compound & space group & case & theory & remark & result \\
\hline
Al2 Ca3 P4 & C2/c, monoclinic & Pb-on-Al substitution (PbAl), 1 out of 8 & GGA-PBEsol & - & net magnetic moment of the simulation cell (spin only) 0.978 Bohr magnetons; highest spin moment of any atom 0.103 Bohr magnetons \\
Sr3Rh4Zn2 & - & (001) film, about 8 Å thick (on the ordered crystal's own axes), with Pd for the outermost Rh & r²SCAN & - & vacuum work function 2.9 eV \\
Mn1 Na1 O4 Rb2 & P2₁/m, monoclinic & (010) slab, slab thickness = 8.9 Å & GGA-PBEsol & - & highest spin moment of any atom 1.452 Bohr magnetons \\
Li2SnGeS4 & Cm & neutral S vacancy (site 1 of 3), 32-atom cell, from the pure elements & rev-vdW-DF2 & doubtful: it includes the strain energy of another functional's geometry & energy of formation 2.0 eV \\
Mg12CSe11 & R3 & far pair & PET-OMat-S (machine-learned potential) & - & pair association energy (negative favors association) 0.660 eV \\
Al4 As1 P3 & P3m1, trigonal & Sb-on-As substitution (SbAs), 1 out of 4 & PBEsol+D3(BJ) & - & substitution energy 1.1 eV \\
F6 Sr1 V1 Zn1 & P312, trigonal & (112̄0) slab, slab thickness = 5.4 Å & PBEsol+DMFT & - & max. long-lived d moment (PM state) 2.974 Bohr magnetons; maximum instantaneous local moment of a d shell 3.004 Bohr magnetons \\
Ba1 In1 Pd1 Sn2 & I4mm, tetragonal & (100) slab, slab thickness = 9.7 Å & HSE & - & vacuum work function 3.6 eV \\
Rb2KTlBr4 & P2/m & neutral Rb vacancy (site 2 of 2), 32-atom cell, from the pure elements & r²SCAN+rVV10 & - & energy of formation 4.8 eV \\
SnGe4Se4Te & R3m & (11-20) surface, 8.0 Å film & HSE & - & calculated minimum direct band gap 1.322 eV \\
Al2 As3 Ga2 Sb1 & P3m1, trigonal & neutral missing As atom (VAs) (next to 1 Al and 3 Ga), 32 atoms/cell & r²SCAN & - & average outward breathing displacement of the defect's nearest neighbours -0.170 Å; maximum change in position of a host atom 0.558 Å \\
Al2 Ir3 Ta1 & P4/mmm, tetragonal & In-on-Al substitution (InAl), 1 out of 8 & HSE & doubtful: it includes the strain energy of another functional's geometry & substitution energy 2.7 eV \\